Calculations on monoclinic B₄TeO₈ (space group No. 15) with r2SCAN yield an electrons per atom (filled shells, B 2p) of 1.1, a band centre from the valence band top (filled shells, B 2p) of -6.02 eV, an electrons per atom (filled shells, Te 5s) of 1.6, a band centre from the valence band top (filled shells, Te 5s) of -8.48 eV, an electrons per atom (filled shells, Te 5p) of 1.9 and a band centre from the valence band top (filled shells, Te 5p) of -4.41 eV.
Calculations on hexagonal Mn₃Nb₂Ge (space group No. 194) with r2SCAN yield a nearest neighbours (Mn–Mn) of 2.41 Å, a nearest neighbours (Mn–Ge) of 2.53 Å and a nearest neighbours (Nb–Mn) of 2.92 Å.
Calculations on Cs3Sc2NpS6 (space group C2/m) with r2SCAN+rVV10 yield an electron mass (along b) of 0.51 m_e, an electron mass (normal to the bc plane) of 0.54 m_e and an electron mass (along c) of 0.71 m_e.
With r2SCAN+U+rVV10, we obtain for monoclinic FeSn₂B₂O₆ (space group No. 12) a shear modulus of 19.7 GPa, a Young's modulus of 50.3 GPa, a Poisson ratio of 0.27, a density of 4.84 g/cm³, a hydrostatic bulk modulus of 33.1 GPa and a universal anisotropy index of 1.4.
With HSE06, we obtain for rhombohedral RhAgO₃ (space group No. 148) a sizes of the largest moments within atomic spheres (Rh) of 0.56 μB, a sizes of the largest moments within atomic spheres (O) of 0.32 μB and a sizes of the largest moments within atomic spheres (Ag) of 0.14 μB.
With r2SCAN, we obtain for cubic IrLaF₆ (space group No. 225) an electron density of states mass of 7.6 m_e, an effective density of conduction states at 300 K of 5.3e+20 per cm³, a distance to the next conduction band of 0.00 eV, a hole mass of 8.2 m_e, a hole density of states mass of 28 m_e and an effective density of valence states at 300 K of 3.8e+21 per cm³.
With r2SCAN, we obtain for SrMgAu2Al (space group I-4m2) a bulk modulus of 67 GPa.
With r2SCAN, we obtain for monoclinic Cu₂LaO₄ (space group No. 15) an elastic constant (C46) of -5.7 GPa.
Calculations on orthorhombic Au₂CuSr₆ (space group No. 58) with r2SCAN yield a nearest neighbours (Sr–Cu) of 3.09 Å and a nearest neighbours (Sr–Au) of 3.11 Å.
With r2SCAN+U+rVV10, we obtain for monoclinic ScMnCl₆ (space group No. 5) a nearest neighbours (Mn–Cl) of 2.29 Å and a nearest neighbours (Sc–Cl) of 2.44 Å.
Calculations on rhombohedral ZnAu₆Sr₂Si (space group No. 166) with r2SCAN yield a colour CIELAB (L*) of 81, a colour CIELAB (a*) of 3, a colour CIELAB (b*) of 7 and a colour CIELAB (C*) of 8.
With r2SCAN, we obtain for monoclinic Sn₂Ni₂Ba₂N (space group No. 12) an interband ε2 (0.5 eV) of 51, an interband ε2 (0.75 eV) of 36, an interband ε2 (1 eV) of 22, an interband ε2 (1.25 eV) of 16, an interband ε2 (1.5 eV) of 11 and an interband ε2 (2 eV) of 9.4.